Crystal  Space group  Case  Functional  Remark  Result
Zr2PdGa  P4/mmm  -  GGA-PBEsol  -  lowest zone-center optical phonon frequency (negative if imaginary) 102.5 cm⁻¹; phonon-limited basal-plane resistivity at 300 K 21.39 uOhm cm; phonon-limited resistivity along the c axis at 300 K 34.99 uOhm cm; electron-phonon coupling strength λ 0.373; 300 K electron mean free path 6.472 nm
Fe3Al2Pb  P-3m1  -  PET-OMat-S (machine-learned potential)  -  formation energy 0.15 eV per atom
Ga3AlP2Sb2  R3m  -  LDA  without LO-TO splitting  highest optical phonon frequency at Γ 434 cm⁻¹
Ni3Zn  Pm-3m  -  GGA-PBEsol  -  volume 10.9 Å³ per atom
CaLa2AgAl3Ge2  Amm2  -  r²SCAN  -  volume 22.7 Å³ per atom
BaAuGe2  R-3m  -  MS2  -  D(E) averaged from about 0.2 eV below to about 0.2 eV above EF 0.334 states/eV per atom; average Fermi velocity 6.697 10⁵ m/s
SnSi5C6  Pmm2  -  r²SCAN  -  volume 11.1 Å³ per atom
TlPF6 (thallium hexafluorophosphate)  R-3m  (0001) plane strained biaxially by +0.8%  HSE  -  calculated band gap Eg 7.35 eV
Ta3Mo5  P-4m2  -  LDA  -  D(E) averaged from about 0.2 eV below to about 0.2 eV above EF 0.542 states/eV per atom
Zr2WN3  Immm  -  r2SCAN-L  -  D(E) averaged from about 0.2 eV below to about 0.2 eV above EF 0.391 states/eV per atom
pyrite-type lead dioxide  -  sheared by +3% between the [110] and [001] axes  r²SCAN  -  lowest zone-center optical phonon frequency (negative if imaginary) 15.99 cm⁻¹
Ta2Ti3CN4  P-6m2  -  GGA-PBEsol  -  lowest zone-center optical phonon frequency (negative if imaginary) 88.71 cm⁻¹